Calculated properties

Q: What does DFT-PBE give for VSiC2 (space group P3m1, trigonal) (spin-polarized, FM)?
A: The lattice constant a is 3.122 angstrom, the c-axis length is 5.276 angstrom, the density ρ is 3.842 g/cm3 and the mean NN distance is 1.915 angstrom.

Q: What does DFT-PBEsol give for PtCu4Al2 (space group R3m, rhombohedral) (under uniaxial strain of +1.6% in the [0001] direction)?
A: The lattice constant a is 2.692 angstrom, the c-axis length is 44.35 angstrom, the density ρ is 9.005 g/cm3, the mean NN distance is 2.557 angstrom, the minimum first-shell coordination distance d_min of Pt is 2.654 angstrom and the longest Pt bond length in the first coordination shell is 2.692 angstrom.